Compound  Functional  Remark  Result
AgI(110) on InGaSb₂(112) [zincblende (110)], coincidence cell 2  hybrid DFT (HSE06)  not checked against measurements  valence offset (film less substrate) -1.22 eV; conduction offset (film less substrate) 0.94 eV
Zr5Si3 on Si(111), with segregated Mg  DFT (r2SCAN)  -  interface energy 0.80 J/m²